Computed values

With CCSD(T)//ωB97X-D3(BJ), we obtain for the gas-phase dissociative electron attachment e⁻ + LaEt2(NH2) → LaEt(NH2) + C2H5⁻ (remark: not checked against measurements) a thermochemical threshold energy at 0 K of 2.79 eV.
Calculations on the recoil ejection of O from the surface of fluorinated C-type Y2O3(111) with 3.1 bridging F per nm² (10.79 eV O recoil perpendicular to and away from the surface, site 0.55 Å below the outermost atom, 3 O–Y surface bonds, cell area 1.94 nm², 0 K, one run) with r²SCAN molecular dynamics yield a magnetic moment within the O's atomic spheres (at 4.78 fs) of 0.00 μB, a magnetic moment within the O's atomic spheres (at 9.93 fs) of 0.00 μB, a magnetic moment within the O's atomic spheres (at 14.83 fs) of 0.00 μB, a magnetic moment within the O's atomic spheres (at 21.88 fs) of 0.68 μB, a magnetic moment within the O's atomic spheres (at 30.25 fs) of 0.94 μB and a magnetic moment within the O's atomic spheres (at 38.07 fs) of 1.00 μB.
Calculations on Ca substituting for Hf paired with an O vacancy (Ca_Hf–V_O) in monoclinic HfO2 (#14) (O site type: 3 × Hf at mean 2.08 Å, spin polarization 0 μB at q = +2 and 1 μB at q = +1, metastable minimum used for q = +1) with DFT-HSE06 (remark: one charge is never the lowest (negative U); from an extrapolated curve; such barriers missed their lab check, and real ones can be far lower) yield a classical capture barrier from the configuration-coordinate curves (electron capture at charge +2) of 0.12 eV.
With HSE06-D3(BJ)//r²SCAN+rVV10, we obtain for the reaction Ga(PMe3)* + 3 F* → GaF3(PMe3)(g) at the added Ga atom (originally bonded to 6 F) on GaF3(01-12) + 1 GaF3 unit (surface area of 2.01 nm² per cell) (remark: not checked against measurements; a state may be metastable) a desorption energy of the etch product of 2.84 eV.